crystal	space group	theory	energy of formation [eV per atom]	measured
vanadium oxyphosphate (VO(PO4))	P4/nmm	r2SCAN	-2.42	VO(PO4) (phase not stated): formation enthalpy -1658.5 kJ/mol (298 K)
Na2CuAsS4	C2	r2SCAN	-0.69	-